Simulation summary

## GaP₂ in Pa3̄
HSE12s results
remark: doubtful
DOS within ~0.4 eV of E_F: 0.359 states/eV per atom

## Zr₄Ga₃Si₅ in Cm
WC results
DOS within ~0.4 eV of E_F: 0.365 states/eV per atom